Computed values

InCdSbSe [R3m, #160] / r²SCAN+SOC (remark: The undoped crystal's own electrons and holes change the coefficient by 10 μV/K or more up to 10¹⁸ per cm³ at 300 K, up to 10¹⁹ at 600 K and up to 10²⁰ at 900 K, and the second set's often at heavier doping and lower temperature too. Those values, of which some even have their sign reversed, hang on the gap, and on giving electrons and holes the same relaxation time. r2SCAN usually makes a gap too narrow. HSE06 gives these bands a gap of 0.18 eV) / Seebeck coefficient α at 300 K without doping: -3 uV/K / Seebeck coefficient α at 600 K without doping: -15 uV/K / Seebeck coefficient α at 900 K without doping: -25 uV/K
Pt5GaP [P4/mmm], holes / HSE06+SOC / thermopower at 600 K for a doping level of 1e+18 cm⁻³: 2 uV/K / thermopower at 600 K for a doping level of 1e+19 cm⁻³: 2 uV/K / thermopower at 600 K for a doping level of 1e+20 cm⁻³: 3 uV/K / thermopower at 600 K for a doping level of 1e+21 cm⁻³: 9 uV/K